At the r²SCAN level, Sc3AlO (space group Pm-3m) shows a lowest principal plasma energy of 3.72 eV, an E_p,mid/E_p,max of the three principal plasma energies of 1, a total solar absorptance of a smooth, flat surface of 48 %, a luminous transmittance in daylight (10 nm film) of 18 %, a −ε′/ε″ (633 nm) of 0.00 and a reflectance R at λ = 633 nm of 57 %.

According to PBEsol, full-Heusler SnHfNi₂ (space group Fm3̄m) (wavelength: 555, thickness: 200) has a lowest principal plasma energy of 4.11 eV, an E_p,mid/E_p,max of the three principal plasma energies of 1, a reflectance R at λ = 555 nm of 46 %, a −ε′/ε″ (555 nm) of 0.00, a CIE L* of 73.1 and a CIELAB red–green component of 3.

According to PBEsol, Cs₆SiS₄ (space group P6₃mc) (wavelength: 633, thickness: 10) has a lowest principal plasma energy of 1.12 eV, an E_p,mid/E_p,max of the three principal plasma energies of 1, a reflectance R at λ = 633 nm of 9 %, a −ε′/ε″ (633 nm) of 0.00, a CIE L* of 33 and a CIELAB red–green component of 4.

At the r²SCAN level, AlMoFe₂ (space group Fm3̄m) (wavelength: 633, thickness: 10) shows a lowest principal plasma energy of 2.99 eV, an E_p,mid/E_p,max of the three principal plasma energies of 1, a reflectance R at λ = 633 nm of 56 %, a −ε′/ε″ (633 nm) of 0.00, a CIE L* of 79 and a CIELAB red–green component of 2.

According to r²SCAN, NbRuSr₂O₆ (space group I4/m) has a lowest principal plasma energy of 2.15 eV, an E_p,mid/E_p,max of the three principal plasma energies of 1, a total solar absorptance of a smooth, flat surface of 75 %, a luminous transmittance in daylight (10 nm film) of 57 %, a −ε′/ε″ (633 nm) of 0.00 and a reflectance R at λ = 633 nm of 31 %.

According to r2SCAN+rVV10, Tm₃S₄ (space group Cmmm) has a lowest principal plasma energy of 3.47 eV, an E_p,mid/E_p,max of the three principal plasma energies of 0.98, a total solar absorptance of a smooth, flat surface of 59 %, a luminous transmittance in daylight (10 nm film) of 90 %, a −ε′/ε″ (633 nm) of 0.00 and a reflectance R at λ = 633 nm of 6 %.

According to PBEsol, CsCl-type nickel monoaluminide (wavelength: 555, thickness: 200) has a lowest principal plasma energy of 7.23 eV, an E_p,mid/E_p,max of the three principal plasma energies of 1, a reflectance R at λ = 555 nm of 40 %, a −ε′/ε″ (555 nm) of 0.00, a CIE L* of 69.7 and a CIELAB red–green component of -5.

At the PBEsol level, IrYLa₂ (space group Pnma) (wavelength: 633, thickness: 10) shows a lowest principal plasma energy of 2.09 eV, an E_p,mid/E_p,max of the three principal plasma energies of 0.98, a reflectance R at λ = 633 nm of 60 %, a −ε′/ε″ (633 nm) of 0.35, a CIE L* of 79 and a CIELAB red–green component of 4.

According to r²SCAN, GaCo₅Mn₄ (space group R3̄m) (wavelength: 300, thickness: 10) has a lowest principal plasma energy of 0.72 eV, an E_p,mid/E_p,max of the three principal plasma energies of 1, a reflectance R at λ = 300 nm of 57 %, a −ε′/ε″ (300 nm) of 0.40, a CIE L* of 75 and a CIELAB red–green component of -2.

According to r²SCAN, rock-salt ThN (space group Fm-3m) has a lowest principal plasma energy of 6.67 eV, an E_p,mid/E_p,max of the three principal plasma energies of 1, a total solar absorptance of a smooth, flat surface of 35 %, a luminous transmittance in daylight (10 nm film) of 68 %, a −ε′/ε″ (532 nm) of 1.08 and a reflectance R at λ = 532 nm of 55 %.

At the r²SCAN level, NiSbO4 (space group Cmmm) shows a lowest principal plasma energy of 1.14 eV, an E_p,mid/E_p,max of the three principal plasma energies of 0.62, a total solar absorptance of a smooth, flat surface of 71 %, a luminous transmittance in daylight (10 nm film) of 70 %, a −ε′/ε″ (633 nm) of 0.00 and a reflectance R at λ = 633 nm of 18 %.

According to r²SCAN, Cr3Si-type PtV₃ (wavelength: 633, thickness: 10) has a lowest principal plasma energy of 2.36 eV, an E_p,mid/E_p,max of the three principal plasma energies of 0.95, a reflectance R at λ = 633 nm of 69 %, a −ε′/ε″ (633 nm) of 0.26, a CIE L* of 86 and a CIELAB red–green component of 0.00.

According to r2SCAN+rVV10, Y₂PbO₂ (space group I4/mmm) has a lowest principal plasma energy of 0.56 eV, an E_p,mid/E_p,max of the three principal plasma energies of 1, a total solar absorptance of a smooth, flat surface of 44 %, a luminous transmittance in daylight (10 nm film) of 94 %, a −ε′/ε″ (633 nm) of 0.00 and a reflectance R at λ = 633 nm of 66 %.

At the PBEsol level, Mo₇Zr (space group P4/mmm) (wavelength: 633, thickness: 10) shows a lowest principal plasma energy of 6.74 eV, an E_p,mid/E_p,max of the three principal plasma energies of 1, a reflectance R at λ = 633 nm of 65 %, a −ε′/ε″ (633 nm) of 0.15, a CIE L* of 84 and a CIELAB red–green component of -1.

According to r²SCAN, Cs2Li2As (space group I4/mmm) has a lowest principal plasma energy of 0.50 eV, an E_p,mid/E_p,max of the three principal plasma energies of 1, a total solar absorptance of a smooth, flat surface of 79 %, a luminous transmittance in daylight (10 nm film) of 81 %, a −ε′/ε″ (633 nm) of 0.00 and a reflectance R at λ = 633 nm of 17 %.

According to r²SCAN, Nd₂LiS₃ (space group Immm) has a lowest principal plasma energy of 3.04 eV, an E_p,mid/E_p,max of the three principal plasma energies of 0.87, a total solar absorptance of a smooth, flat surface of 62 %, a luminous transmittance in daylight (10 nm film) of 87 %, a −ε′/ε″ (633 nm) of 0.00 and a reflectance R at λ = 633 nm of 8 %.